Ca in place of Ba at the 180° domain wall on (100) in tetragonal BaTiO3 (with a and b clamped to SrTiO3, charge 0, defect at (0, 0, 0) of the non-polar parent's cell, one defect per 65 Å² of wall) was studied in r²SCAN+rVV10, where its distance from Ca to its nearest bonded neighbor at the lowest-energy domain-wall site equals 2.47 Å, its AIM charge of Ca (Bader partitioning) at its optimal site at the domain wall equals 1.63 e, its min. Ca bond length (preferred domain) equals 2.47 Å and its q$_{Bader}$(Ca) in the preferred domain equals 1.63 e.

Ca in place of Pb at the 180° domain wall on (100) in tetragonal PbTiO3 (with a and b clamped to SrTiO3, charge 0, defect at (0, 0, 0) of the non-polar parent's cell, one defect per 65 Å² of wall) was studied in r²SCAN+rVV10, where its distance from Ca to its nearest bonded neighbor at the lowest-energy domain-wall site equals 2.44 Å, its AIM charge of Ca (Bader partitioning) at its optimal site at the domain wall equals 1.63 e, its min. Ca bond length (preferred domain) equals 2.45 Å and its q$_{Bader}$(Ca) in the preferred domain equals 1.63 e.